Calculated properties

* monoclinic HfO2 (P21/c, monoclinic), Lu–C defect pair (Lu_{Hf}–C_{O}), charge +2, spin 1/2, on the O site with 3 Hf at a mean 2.08 Å, about C1 symmetry, nucleus: C with 2 O at 1.37 to 1.41 Å, 2 Hf at 2.30 to 2.50 Å and 1 Lu at 2.65 Å, part of the defect and with the most spin: DFT-HSE06 principal ¹³C hyperfine coupling constant of smallest magnitude 21.3 MHz, principal ¹³C hyperfine coupling constant of intermediate magnitude 24.3 MHz, largest-magnitude principal value of the ¹³C hyperfine tensor 201 MHz, core spin-polarisation contribution to the ¹³C Fermi contact term -65.7 MHz
* 4H-SiC (P63mc), Mg on Si's site next to interstitial C, 4H polytype, charge -1, spin 1/2, on the quasi-cubic site of Si, about Cs symmetry, nucleus: C with 4 Si at 1.88 to 1.91 Å, 2.7 Å from the atom with the most spin, mean of 2 alike: DFT-HSE06 principal ¹³C hyperfine coupling constant of smallest magnitude 47.4 MHz, principal ¹³C hyperfine coupling constant of intermediate magnitude 47.7 MHz, largest-magnitude principal value of the ¹³C hyperfine tensor 61.1 MHz, core spin-polarisation contribution to the ¹³C Fermi contact term -3.75 MHz
* diamond (C), N–Be defect pair (N_{C}–Be_{C}), charge 0, spin 1/2, about Cs symmetry, nucleus: C with 4 C at 1.53 to 1.55 Å, 2.41 Å from the atom with the most spin: DFT-HSE06 principal ¹³C hyperfine coupling constant of smallest magnitude 13.2 MHz, principal ¹³C hyperfine coupling constant of intermediate magnitude 13.6 MHz, largest-magnitude principal value of the ¹³C hyperfine tensor 28.0 MHz, core spin-polarisation contribution to the ¹³C Fermi contact term -5.06 MHz